Within r²SCAN+rVV10, a surface Co atom (bonded to 9 Co, and to C and Co of the adsorbate; level with the adsorbate-free surface's top heavy atom; one of 2 alike) beside intact adsorbed CoCp(CO)2 on bare Co(0001) slab (surface concentration Γ = 1.19 nm⁻²) is found to have a min. Co-Co bond distance of 2.41 Å, a longest Co–Co bond of 2.57 Å, a substrate–adsorbate bond distance d(Co–C) of 2.02 Å and a bond distance r(Co–Co) to the adsorbate of 2.49 Å.